First-principles data

With DFT (r2SCAN), we obtain for a (11-20)-oriented surface of hexagonal Ga2PtMn3 (P-6m2, No. 187) an electron work function of 4.60 eV.